Formula	Symmetry	Case	Functional	Result	expt.
tetragonal InSnTaO6	P4_2nm	temperature: 300	Boltzmann equation in r²SCAN	lattice thermal conductivity (κxx + κyy + κzz)/3 at 300 K (r2SCAN, BTE) 16.70 W m⁻¹ K⁻¹; r2SCAN phonon thermal conductivity κph in the direction of poorest heat conduction at 300 K 16.4 W m⁻¹ K⁻¹; ratio of κL in the most conductive direction to that in the least conductive at 300 K (Boltzmann transport, r²SCAN) 1.05; mean phonon Γ/ω at 300 K (r2SCAN BTE) 1.39 %; fraction of the phonon thermal conductivity carried by interband tunneling at 300 K (r2SCAN BTE) 3.10 %	-
Y2Rh3Cu	R-3m	-	MS2	magnetization M 0.00 μB per atom	-
WS2	Pnnm	-	r²SCAN+rVV10	ΔHf -0.53 eV atom⁻¹	WS2 (P63/mmc): formation enthalpy = -62 kcal/mol (298 K)
orthorhombic LiPd2Cu2	Amm2	-	phonons alone in r²SCAN, at 300 K	electron mean free path λ (300 K) 32.2 nm	-
LuPd2Au2	Cmmm	-	DFT-r2SCAN	shear modulus 52 GPa; E 140 GPa	-
rhombohedral RbKW6Br3Cl11	R3	temperature: 300	Boltzmann equation in PET-OMat, on a structure that the potential relaxed and DFT didn't	phonon ⟨Γ/ω⟩ at 300 K (MLIP, BTE) 13.09 %	-
ZnAs2	C2/c	(110) surface	DFT-r2SCAN	surface energy γ 0.58 J/m^2	-
rhombohedral Pd3B2	R-3c	-	DFT-r2SCAN	shear modulus 62 GPa; E 167 GPa	-